DFT results

r²SCAN gives F on O's site in amorphous InGaZnO4 (cooled at 270 K/ps) (at an O site originally bonded to Ga at 1.87 Å, Zn at 2.03 Å, Zn at 2.05 Å, In at 2.26 Å) (remark: a learned potential made the glass; not checked against measurements; one site in one model; in a larger cell the conduction band may take its electrons; includes a lasting rearrangement of the glass) a (+/-) defect level below the bottom of the conduction band of -0.83 eV.